First-principles data

HSE06 on r²SCAN+rVV10 geometries run on polar o-phase (Pca21) HfO2 (011) film with 8 layers of metal ions and vacuum on both sides, polar axis [001], 1 added O (peroxo) per side per 37 Å² cell (remark: not checked against measurements; it may have no barrier to the lower form; only metastable) finished: vacuum level at the polarization's positive face minus that at its negative face = -1.26 eV